First-principles data

| compound | case | functional | remark | a_iso(²⁷Al) [MHz] | ²⁷Al anisotropic hyperfine constant b (A∥ = a + 2b) [MHz] |
|---|---|---|---|---|---|
| AlN | Ca_Al-Hᵢ, charge -1, spin 1/2, about Cs symmetry, nucleus: Al with 4 N at 1.88 to 1.90 Å, 4.02 Å from the atom with the most spin | DD-PBE0 on HSE06 geometries | this charge is never the stable one; the isotropic part lacks core polarization | 24.1 | 2.21 |
| sapphire (Al₂O₃) | Cr_Al defect, charge +1, spin 1, about C1 symmetry, nucleus: Al with 6 O at 1.83 to 2.01 Å, 2.83 Å from the atom with the most spin, mean of 2 alike | PBEsol on HSE06 geometries | the isotropic part lacks core polarization | 6.22 | 1.01 |